Simulation summary

crystal; space group; case; measured; method; result
TaHfC2; P-6m2; -; -; SCAN; "electronic DOS in a window of about ±0.2 eV centered on the Fermi energy 0.267 states/eV per atom; average electron speed at the Fermi level 6.478 10⁵ m/s"
rock-salt TaC; -; -; -; r²SCAN; "electronic DOS in a window of about ±0.2 eV centered on the Fermi energy 0.320 states/eV per atom; average electron speed at the Fermi level 9.402 10⁵ m/s"
cubic S; Pm3̄m, no. 221; -; "S (Fddd): Young's modulus = 19.4 GPa; S (orthorhombic, Fddd): shear modulus = 5.3 GPa (single crystal, 298 K, isotropic average)"; PBE+D3(BJ); "electronic DOS in a window of about ±0.2 eV centered on the Fermi energy 0.450 states/eV per atom; modulus of rigidity (Hill average) 19.40 GPa; Hill Young's modulus E_H 54.42 GPa; second-order elastic constant C11 141.7 GPa; second-order elastic constant C12 68.62 GPa; second-order elastic constant C44 12.33 GPa"
rhombohedral Cd₂AsI; R3̄m, no. 166; -; -; GGA-PBEsol; "electronic DOS in a window of about ±0.2 eV centered on the Fermi energy 0.246 states/eV per atom; average electron speed at the Fermi level 5.828 10⁵ m/s"
orthorhombic ordered PtGe₀.₅Si₀.₅; Pmn2₁, no. 31; +3.6% [001]/[100] shear strain; -; MS2; electronic DOS in a window of about ±0.2 eV centered on the Fermi energy 0.236 states/eV per atom
tetragonal Cu₂NF; P4̄m2, no. 115; at 10 GPa; -; revPBE+D3; "electronic DOS in a window of about ±0.2 eV centered on the Fermi energy 0.304 states/eV per atom; average electron speed at the Fermi level 3.504 10⁵ m/s"
Mn2Co4GaPb; R-3m; -; -; GGA-PBEsol; "electronic DOS in a window of about ±0.2 eV centered on the Fermi energy 0.467 states/eV per atom; electron spin polarization in an energy window around E_F 67.68 %; maximum local spin moment 2.813 Bohr magnetons"
cubic Mg₂PdIn; F4̄3m, no. 216; -; -; GGA-PBEsol; "electronic DOS in a window of about ±0.2 eV centered on the Fermi energy 0.244 states/eV per atom; average electron speed at the Fermi level 11.20 10⁵ m/s"